Calculated properties

CdRuPBi (space group R3m)
functional: PBE
density of states within about 0.2 eV of the Fermi level: 0.591 states/eV per atom
mean Fermi velocity: 4.706 10⁵ m/s

GaAs (space group P63/mmc)
functional: PBE
density of states within about 0.2 eV of the Fermi level: 0.443 states/eV per atom
mean Fermi velocity: 8.523 10⁵ m/s

NbMoS₄ (space group Cm, monoclinic), lattice parameters set to NbMoSe₄ values
functional: rVV10
density of states within about 0.2 eV of the Fermi level: 0.465 states/eV per atom

cubic BaMoO₃, under biaxial strain of +2% in the (110) plane, other dimensions fixed
functional: PBEsol
remark: doubtful: the k-mesh, or the interpolation on it, may be too coarse
density of states within about 0.2 eV of the Fermi level: 0.399 states/eV per atom

IrWO₅ (space group Amm2, orthorhombic)
functional: vdW-DF-cx
density of states within about 0.2 eV of the Fermi level: 0.262 states/eV per atom

GeSb₂S₄ (space group R3̄m, rhombohedral)
functional: optB86b-vdW
density of states within about 0.2 eV of the Fermi level: 0.428 states/eV per atom

Hf2Ti2VN5 (space group I4mm)
functional: r2SCAN
density of states within about 0.2 eV of the Fermi level: 0.446 states/eV per atom

YbTiWO₆ (space group P4mm, tetragonal), lattice parameters set to YbSnWO₆ values
functional: PBEsol
remark: 4f levels left out
density of states within about 0.2 eV of the Fermi level: 0.784 states/eV per atom

Ti₄HgPbC₂ (space group P6̄m2, hexagonal), biaxially strained by +0.5% in the (112̄0) plane
functional: revPBE
density of states within about 0.2 eV of the Fermi level: 0.395 states/eV per atom

V3Cr3Ga2 (space group Pmm2)
functional: r2SCAN
density of states within about 0.2 eV of the Fermi level: 0.913 states/eV per atom

Ag₂Cu₃Al₅ (space group C2/m, monoclinic), strained +2.25% in shear between [001] and [010]
functional: PBEsol
density of states within about 0.2 eV of the Fermi level: 0.216 states/eV per atom
energy relative to the unstrained cell: 1.528 meV/atom
shear stress: 1.441 GPa

Ga₂NP (space group P3m1, trigonal), under biaxial strain of -3.6% in the (0001) plane, other dimensions fixed
functional: PBEsol
density of states within about 0.2 eV of the Fermi level: 0.086 states/eV per atom
energy relative to the unstrained cell: 35.75 meV/atom
mean in-plane stress, positive in tension: -11.00 GPa